First-principles data

- (101) Hf5MoRu4 surface (P4/mmm), 9.5 Å thick film: HSE06 work function 3.61 eV